1. monoclinic CaNi$_{3}$(P$_{2}$O$_{7}$)$_{2}$ (P2$_{1}$/c): r2SCAN+U net spin moment 0.00 μB/atom
2. triclinic AgCuPu$_{2}$O$_{8}$ (P-1): DFT-r2SCAN net spin moment 0.00 μB/atom
3. trigonal TlMnCrI$_{6}$ (P312): r2SCAN+U+rVV10 net spin moment 0.89 μB/atom
4. tetragonal FeIr$_{4}$CuGa$_{2}$ (P4/mmm): DFT-r2SCAN net spin moment 0.56 μB/atom